| formula | symmetry | system | functional | remark | result |
|---|---|---|---|---|---|
| GaRh2V | P4/mmm | substitutional Ru on the Rh site, 1 in every 16 substituted | rev-vdW-DF2 | doubtful: the result may owe much to the strain of another method's geometry | D(E) averaged from about 0.4 eV below to about 0.4 eV above EF 0.661 states/eV per atom |
| Rb2Cs2OBr2 | I4/mmm | neutral Li interstitial, calculated in a cell of 35 atoms | r²SCAN | - | largest host-atom relaxation distance 0.805 Å |
| Ag2CdSiS4 | Pmn21 | As substituting for Cd, 1 in 4 | r²SCAN | - | total magnetization of the cell 1 μB; largest local spin magnetic moment μ_spin 0.355 μB |
| Cs2CaF4 | I4/mmm | Ba substituting for Cs, 1 in 10 | rev-vdW-DF2 | - | calculated widest DOS gap near the Fermi level EF 5.946 eV; calculated highest occupied to lowest unoccupied eigenvalue gap 0.000 eV |
| LaBaNO | Pca2_1 | (100)-oriented surface, 11.1-Å-thick slab | HISS | doubtful: it includes the strain energy of another functional's geometry | surface energy σ 0.67 J m⁻² |
| AlIn4Mg5 | P4/mmm | (110)-oriented surface, 6.8-Å-thick slab | LDA | - | work function φ 4.09 eV |
| Hf4GaAsN2 | P-6m2 | - | r²SCAN | - | D(E) averaged from about 0.2 eV below to about 0.2 eV above EF 0.305 states/eV per atom |
| Zr3TiO8 | I-42m | neutral Ti-on-Zr antisite (8-fold site), 24-atom cell, from the pure elements | LDA | doubtful: it includes the strain energy of another functional's geometry | energy of formation 2.84 eV |